[rev-vdW-DF2] HN(CH3)2 on the Si-terminated (021) facet of TiSi2 in the C49 structure (axis convention a < c < b): shortest N–Si bond length between adsorbate and surface = 2.06 angstrom, d(C–N) in the adsorbate = 1.48 angstrom
[B3LYP-D4/C-PCM with no outer waters] [VOF(OH)(H2O)3]⁺(aq), singlet state, distorted octahedral geometry: max. harmonic vib. freq. = 3829 1/cm
[HISS] V_O containing one H in amorphous In_3Ga_2Zn_1O_x (remark: a learned potential made the glass; not checked against measurements; in r2SCAN it would probably ionise first at some sites): site-to-site spread (SD) of the lowest single-jump barrier, metal-site H to OH, q = +1 = 0.55 eV, standard deviation among sites of the lowest barrier to a single H jump between cations, q = +1 = 0.82 eV
[r2SCAN+rVV10] Zn_Ga in free-standing monolayer GaTe (remark: such values missed their lab check): donor level (+1/0) above Ev = -0.13 eV, donor level (+1/0) below Ec = 1.98 eV, (+1/0) transition level referenced to vacuum = -5.67 eV, acceptor level (0/-1) above Ev = 0.67 eV, acceptor level (0/-1) below Ec = 1.17 eV, (0/-1) transition level referenced to vacuum = -4.86 eV
[r2SCAN+rVV10//rev-vdW-DF2] the reaction Ti(N(CH3)2)Cp(NH)* → Ti(N(CH3)2)(Cp)* + NH* on N/Ti-terminated TiN(100) (remark: this method puts whole depositions too far uphill): reaction energy E_rxn, non-interacting separate adsorbates = 1.97 eV
[LDA] Zr-doped rutile TiO2 (1 Zr replacing Ti in 8 formula units), (001) film at +2% biaxial strain, space group C2, the ideal rutile cell's axes a ≤ b, single domain at 0 K and fixed strain (remark: the same calculation in r2SCAN+rVV10 missed its lab check; a very soft mode makes the permittivity uncertain normal to the film; functionals disagree on how polar it is; the cell is polar, so this may be a frozen ferroelectric's response; undoped rutile TiO2 comes out much too soft): lowest principal static dielectric constant = 188, intermediate principal value of the static permittivity tensor = 218, static dielectric constant εs (largest principal component) = 520
[r2SCAN+rVV10] ZrO2 (polar orthorhombic, No. 29) doped with Sc and Nb on 3.12% and 3.12% of the cation sites respectively, zero stress, single Zr30ScNbO64 SQS, single domain, axis 1 ∥ long axis, axis 3 ∥ P (fluorite reference) (remark: not checked against measurements): piezoelectric tensor component d33 = -2.6 pm/V, piezoelectric tensor component d31 = -3.0 pm/V, piezoelectric tensor component d32 = -3.1 pm/V, piezoelectric tensor component d15 = -3.2 pm/V, piezoelectric tensor component d24 = 8.5 pm/V, d33,f of a substrate-clamped film along the c axis = -4.46 pm/V
[r²SCAN] amorphous multicomponent oxide with In, Ga and Zn cations in a mole ratio of 1:3:6, Zn atom (bonded to 3 O; to 4 O without the defect; 2.43 Å from the defect) at an O vacancy holding one H (charge +1; as H on metal; the missing O was bonded to 1 In and 2 Zn; nearest metals Zn at 1.9 Å, In at 2.1 Å, Zn at 2.4 Å, Zn at 3.0 Å and Zn at 3.0 Å) (remark: not checked against measurements; a learned potential made the glass; without the cell's charged background, about 0.2 eV higher per unit of positive charge; with the core hole its sign may differ): initial-state Zn 1s core-level binding energy shift relative to the Zn average in the defect-free film = 1.13 eV, initial-state contribution to the Zn 1s binding energy shift, referenced to the same atom with no defect present = 1.20 eV
[HSE] Si4O5N2 on (001) silicon, Si atom (bonded to 4 Si at 2.35 to 2.37 Å; 8.9 Å into the Si from the interface) in a stack (remark: one small model of the interface): silicon partial atomic charge (IAO scheme, ground state) = 0.00 e
[r²SCAN] Ge solute at the Σ5(210)[001] STGB in bcc Mo, one segregated atom for every 0.89 nm² of boundary (remark: not checked against measurements): energy change on moving the solute from a substitutional site in bulk Mo to the free-surface site where cleavage leaves it = -2.34 eV
[r2SCAN + T-matrix and Boltzmann transport] Si, Co(Si), 1 × 10²⁰ cm⁻³ neutral defects, each with 1 unpaired spin, at 300 K within the RTA (remark: this method missed its lab check; leaves out scattering by the defect's spin or reorientation; rough, as its electronic state depends on the k-points): phonon frequency at 50% cumulative lattice thermal conductivity = 4.3 THz, phonon mean free path at 50% cumulative thermal conductivity = 64 nm
[PBEsol ΔSCF on r2SCAN+rVV10 geometries] α-cristobalite SiO2(101) slab with single (Q3) silanols at a coverage of 4.9 nm⁻², C atom (in C3H7Cl3MoO; bonded to H, O and 2 C) of the adsorbed product of the step O-MoCl4* + iPrOH → O-MoCl3(OiPr)* + HCl (earlier: MoCl5 binds at O-H and loses Cl as HCl), adsorbed at a surface density of 0.61 × 10¹⁴ per cm² (remark: its lab check passed, but had no case like this; the product may have lower forms): C 1s BE (vs. E_vac of the adsorbate-free surface, one-point calibration to experiment) = 292.37 eV
[r2SCAN+rVV10] pristine Ru(0001), reaction MoCl5 → MoCl4* + Cl* at a full inhibitor layer of 3-hexyne (bound by hexyne → C6H9* + ½ H2; 3.2 per nm²), less one molecule per cell,, surface cell area 1.57 nm² (remark: not checked against measurements): reaction energy with the products still adsorbed, referenced to the separated reactants = -3.92 eV
[DD-r2SCAN] monoclinic ZnGaInO4 (P2/m), Va(Zn)-Va(O) associate, cation-ordered phase, lowest-total-energy configuration at each defect charge (remark: not checked against measurements): double donor level (+2/+1) above Ev = 1.14 eV, pressure coefficient of ε(+2/+1) − EV = -7 meV/GPa, ∂(E_CBM − ε(+2/+1))/∂P = 30 meV/GPa
[transition-state theory on optB88-vdW//r2SCAN+rVV10 (no better than guessing on published processes)] uncovered W(110) vs. NH2/NH-terminated amorphous Si3N4 (4.3 and 4.3 per nm² respectively), initial uptake of HfCl4 after the inhibitor 1,3-dimethylimidazol-2-ylidene (100 Pa; a layer with a one-molecule gap in each cell wherever it stays), gas-phase precursor at a pressure of 10 Pa (remark: r2SCAN+rVV10 missed its lab check on sticking probabilities; first steps on ideal surfaces, not a film's selectivity; one patch of a glass that a learned potential made; the slab has a lower form; this approach missed its lab check on selectivity; uptake on Si3N4 may be too high; uptake on W(110) may be too high): log10 of the ratio of the uptake rate on W(110) to that on Si3N4 at 150 °C = 0.0, log10 of the ratio of the uptake rate on W(110) to that on Si3N4 at 250 °C = 0.0, log10 of the ratio of the uptake rate on W(110) to that on Si3N4 at 350 °C = -0.5
[PBE0-D3(BJ)//ωB97X-D3(BJ)] dissociative ionization of gaseous POI2 into PI2 + O⁺ + 2 e⁻ by electron impact (remark: not checked against measurements): thermochemical threshold Eth(0 K) = 18.63 eV
[rev-vdW-DF2//r2SCAN+rVV10] fluorine-terminated m-HfO2(-111) with a F surface density of 18.3 nm⁻², reaction Hf(acnac)* + 3 F* → Hf vacancy + HfF3(acnac)(g) (acnac = 4-iminopent-2-en-2-olate) at a top Hf atom (originally bonded to already come out onto the surface, 6.3 Å from its site, and has 6 F), restructured surface, 1.31 nm² supercell (remark: not checked against measurements; the surface has many rebuilt forms, and lower ones may exist; the surface is metastable, as it has a lower form): E_des(etch product) = 2.60 eV
[ωB97M-V//r2SCAN+rVV10] HNMe2 adsorbed on hydroxylated hexagonal La2O3(0001), with 10.0 OH per nm², molecularly adsorbed at 0.83 per nm² (remark: not checked against measurements; one of several forms of this termination; the surface is metastable, as it has a lower form; a bond of the surface opens): adsorbate binding energy Eb (more negative = stronger binding) = -0.82 eV
[TASK] near-interface oxygen vacancy in a-Al2O3/a-InGaZnO4, in the amorphous Al2O3, 1.4 Å away from interface 2 (remark: one site in one model; shallow levels aren't counted; a nearby site is lower; a lower state of another sort isn't counted; a lower structure may be missing): stable charge state q for any EF in the a-InGaZnO4 gap = 2 e
[PBE0-D3(BJ)] the gas-phase reaction TeHEt → Te + C2H6 (remark: not checked against measurements; spin-orbit coupling is treated only roughly): heat of reaction at 298 K (ΔH, negative if exothermic) = 75.0 kJ mol⁻¹, molar reaction entropy Δ_rS_m at 298 K and 1 bar = 95 J/(mol K)
[ωB97M-V/SMD//B3LYP-D4] transition state in the aqueous oxidation of the Si-Si bond of SiH2(SiH3)-SiH3 (a cluster model of silicon) by Br2, 3 further explicit waters, etchant at 1 mol/L, one-step oxidation; at this point: Si-Br forms, Si-O forms, Si-Si breaks and Br-Br breaks: Wiberg bond index of the Si–Si bond to the leaving group = 0.81, partial charge on the central Si from IAO population analysis = 0.18 e, IAO partial charge of the leaving silicon atom = 0.59 e, bond order (Wiberg) of the nascent Si–Br bond = 0.12
[DD-PBE0] V_O filled by one H in amorphous In-Zn-O, In:Zn = 1:1, electron chemical potential at the CBM, 15 sampled sites that can bind excess electrons (remark: a learned potential made the glass; not checked against measurements): percentage of sites whose stable charge state is +1 = 100 %
[PBEsol + defect scattering theory] Ir (Fm-3m), Cu on Ir's site: Δρ0/c in the dilute limit = 3.55 μΩ cm per at.%
[RPBE + dilute-defect thermodynamics with r2SCAN vibrations] orthorhombic Rh2Si (Pnma), Si(i), mixed Si-Rh split interstitial at Rh site, most stable configuration found (remark: not checked against measurements): lg cd at thermal equilibrium, 400 °C, stoichiometric material, cd per lattice site = -24.0, base-10 logarithm of the equilibrium number of defects per lattice site at 400 °C in off-stoichiometric material with 0.2 at.% excess rhodium = -28.9, base-10 logarithm of the equilibrium number of defects per lattice site at 400 °C in off-stoichiometric material with 0.2 at.% excess silicon = -14.7